Simulation summary

formula & space group & case & method & result \\
\hline
Ga2 In2 S1 Te3 & P3m1 & - & r2SCAN+D3(BJ) & lattice constant a 4.084 Å; lattice constant c 17.10 Å \\
TlBi2 & P6/mmm & Ag substituting for Tl, 1 in 12 & DFT-PBE & lattice constant a 5.716 Å; lattice constant c 3.401 Å; mean distance from the doped site to its 14 nearest neighbours 3.617 Å; change in volume per atom -1.240 % \\